Simulation summary

Zn-site-doped ZnO (P63mc, [La]/([La]+[Zn]) = 6.25%, N_La = 2.6×10²¹ cm⁻³) (periodic array of neutral dopants, at the undoped r2SCAN lattice, no spin-orbit coupling) was studied in LAK on r2SCAN geometries (remark: not checked against measurements), where its energy shift of the top of the valence band on doping, with the cores of the host atoms lined up equals 0.046 eV, its unfolded spectral weight of the valence band maximum equals 74 %, its La share of the VB edge equals 0.1 %, its energy shift of the bottom of the conduction band on doping, with the cores of the host atoms lined up equals 0.090 eV, its unfolded weight at the conduction band edge Ec equals 86 % and its percentage contribution of lanthanum to the conduction band minimum (CBM) equals 3.0 %.